r2SCAN run on tetragonal GaInLi2S4 (I-4, No. 82) finished: hole mass (harmonic mean over directions) = 0.709 m_e
Stillinger-Weber (force field) run on rhombohedral Zn2Cd3S3Se2 (R3m, No. 160) (remark: without LO-TO splitting) finished: highest zone-center phonon = 425 cm-1
rVV10 run on rhombohedral InSbGeTe4 (R3m, No. 160) finished: volume = 31.8 Å³/atom
rVV10 run on trigonal Pt3Se4Te2 (P3m1, No. 156) finished: density of states within about 0.2 eV of the Fermi level = 0.349 states/eV per atom, shear modulus (Hill average) = 30.02 GPa, Young's modulus (Hill average) = 76.56 GPa, elastic constant C11 = 149.3 GPa, elastic constant C12 = 51.41 GPa, elastic constant C13 = 36.44 GPa